Simulation summary

formula, symmetry, functional, result
Hf2Cu3Au, P4mm, r²SCAN, atomic volume 15.8 Å³/atom
Y2In3SnTe6, C2/m, r2SCAN+rVV10, Y 4d electron count per atom (filled states) 1.9; In 5s electron count per atom (filled states) 1.7; occupied In 5s band centre relative to EF -3.60 eV; In 5p electron count per atom (filled states) 1.3; Sn 5s electron count per atom (filled states) 1.9; occupied Sn 5s band centre relative to EF -6.06 eV